With r2SCAN+rVV10, we obtain for the reaction BuPO3H2 → O2P(OH)Bu* + H* (by O-H scission, opening one of the surface's Si-O bonds; BuPO3H2 = butylphosphonic acid) on methylated amorphous SiO2 (a model of SiOCH), with 2.8 Si-CH3 and 1.4 OH per nm² (1.45 nm² cell) (remark: one patch of a glass that a learned potential made; the slab may have a lower form) a H-O distance at the transition state (a bond that the reaction forms) of 1.04 Å, a O-Si distance at the transition state (a bond that the reaction forms) of 1.77 Å, a O-H distance at the transition state (a bond that the reaction breaks) of 1.49 Å, a O-Si distance at the transition state (a bond that the reaction breaks) of 2.07 Å and a lower bound on the transition state's imaginary frequency of 73 cm-1.